Within PBEsol on r2SCAN+rVV10 geometries, anatase TiO2 with 1 Zn for Ti and 2 Sb for Ti in 16 formula units (lowest arrangement found, stress-free, space group C2, the ideal anatase cell's axes a ≤ b) (remark: not checked against measurements) is found to have a mean Born effective charge of Sb along a of 5.94 e, a mean Born effective charge of Sb along b of 5.94 e, a mean Born effective charge of Sb along c of 4.90 e, a mean Born effective charge of Ti along a of 6.11 e, a mean Born effective charge of Ti along b of 6.11 e and a mean Born effective charge of Ti along c of 5.51 e.